{"compound": "SrGeF6", "space_group": "R-3m", "system": "(11-20)-oriented surface, 3.6 Å thick", "method": "PET-MAD-S 1.6 (machine-learned potential)", "surface energy [J/m2]": 0.32}